Computed values

Within PET-OMAD-S (machine-learned potential), trigonal Mg₆Rh₂Pt in No. 164 is found to have an elastic constant C44 of 26.75 GPa, a Poisson's ratio (Hill average) of 0.308, a longitudinal speed of sound in a polycrystal of 4.543 km/s, a transverse speed of sound in a polycrystal of 2.391 km/s and an elastic Debye temperature of 312.1 K. hexagonal MgNb₂B₆ in No. 191 was studied in PET-MAD-S 1.6 (machine-learned potential), where its elastic constant C44 equals 183.5 GPa, its Poisson's ratio (Hill average) equals 0.138, its longitudinal speed of sound in a polycrystal equals 8.805 km/s, its transverse speed of sound in a polycrystal equals 5.707 km/s and its elastic Debye temperature equals 889.9 K.